Simulation summary

compound & theory & remark & mass density [g/cc] \\
\hline
melt-quenched amorphous Ni-P-Mo (15 at.% P and 10 at.% Mo, balance Ni) & r2SCAN & a learned potential made the glass & 8.59 \\
glassy Si-Mg-B-O (cation ratio Si:Mg:B = 54:40:6) & r²SCAN+rVV10 & a learned potential made the glass & 2.57 \\